First-principles data

[transition-state theory with Eckart tunneling on r2SCAN-D4//ωB97X-D3(BJ)] the gas-phase abstraction RuCl4 + SiH3 → RuCl3 + SiH3Cl (remark: not checked against measurements; in ωB97M-V at 300 °C it's limited by collisions, so only an upper bound; a ground state's spin is unsure; needs a change of spin, so may be far slower; overstated, as the saddle lies below the reactants): log10 k_inf (quartet channel, T = 100 °C, k_inf in cm3 molecule-1 s-1) = -9.4, log10 k_inf (quartet channel, T = 200 °C, k_inf in cm3 molecule-1 s-1) = -9.3, log10 k_inf (quartet channel, T = 300 °C, k_inf in cm3 molecule-1 s-1) = -9.3, log10 k_inf (quartet channel, T = 400 °C, k_inf in cm3 molecule-1 s-1) = -9.2
[transition-state theory with Eckart tunneling on CCSD(T)//ωB97X-D3(BJ)] gas-phase silylation reaction SiHCl3 + Si2H6 → SiH3SiCl3 + SiH4 (remark: not checked against measurements): log10 of the high-pressure-limit rate constant (cm³ molecule⁻¹ s⁻¹) at 100 °C = -53.1, log10 of the high-pressure-limit rate constant (cm³ molecule⁻¹ s⁻¹) at 200 °C = -45.0, log10 of the high-pressure-limit rate constant (cm³ molecule⁻¹ s⁻¹) at 300 °C = -39.7, log10 of the high-pressure-limit rate constant (cm³ molecule⁻¹ s⁻¹) at 400 °C = -35.9
[transition-state theory with Eckart tunneling on PW6B95-D3(BJ)//ωB97X-D3(BJ)] gas-phase reaction between WOF4 and CH3 yielding WOF3 and CH3F by abstraction (remark: not checked against measurements; strong spin-orbit coupling is left out): log10 of the high-pressure-limit rate constant (cm³ molecule⁻¹ s⁻¹) at 100 °C = -22.5, log10 of the high-pressure-limit rate constant (cm³ molecule⁻¹ s⁻¹) at 200 °C = -20.3, log10 of the high-pressure-limit rate constant (cm³ molecule⁻¹ s⁻¹) at 300 °C = -18.9, log10 of the high-pressure-limit rate constant (cm³ molecule⁻¹ s⁻¹) at 400 °C = -17.9
[transition-state theory with Eckart tunneling on CCSD(T)//ωB97X-D3(BJ)] reaction of NbF5 with HCOOH to form Nb(HCOO)F4 and HF in the gas phase (remark: the same calculation in ωB97M-V missed its lab check on rates; overstated, as the saddle lies below the reactants; its basis overbinds saddles with such heavy atoms, so the barrier is probably too low): log10 of the high-pressure-limit rate constant (cm³ molecule⁻¹ s⁻¹) at 100 °C = -14.0, log10 of the high-pressure-limit rate constant (cm³ molecule⁻¹ s⁻¹) at 200 °C = -14.1, log10 of the high-pressure-limit rate constant (cm³ molecule⁻¹ s⁻¹) at 300 °C = -14.2, log10 of the high-pressure-limit rate constant (cm³ molecule⁻¹ s⁻¹) at 400 °C = -14.1